## LaPdSb₂ (100) [#129], 8.9 Å film
HSEsol results
remark: doubtful: it includes the strain energy of another functional's geometry
surface energy σ: 0.97 J/m^2

## In₂PAs (100) [#31], 10.6 Å film
r²SCAN results
remark: doubtful: the k-mesh, or the interpolation on it, may be too coarse
surface energy σ: 0.67 J/m^2

## Ta₇NbC₈ [#10], neutral vacancy on the C sublattice (VC) (site 3 of 4), 32-atom cell, from the pure elements
r2SCAN+SOC results
energy of formation: 0.70 eV

## HgAsP [#160], Sb-on-P substitution (SbP), 1 in 16
PBEsol+D3(BJ) results
remark: doubtful: it includes the strain energy of another functional's geometry
energy of substitution: -0.98 eV

## Mg₆Si₂N [#225]
r²SCAN results
formation energy from the elements: -0.28 eV atom⁻¹

## Ba₂LaTi₃O₉ [#10], Hf-on-Ti substitution (HfTi) (site 2 of 2), 1 in 6
PBEsol results
density of states within about 0.4 eV of the Fermi energy: 0.229 states/eV per atom

## BaScAuTe₃ [#11]
r²SCAN results
V/N: 31.4 Å³/atom

## Au₃Bi₅Sb (101̄0) [#157], 5.9 Å film
PET-OMat-S (machine-learned potential) results
surface energy σ: 0.35 J/m^2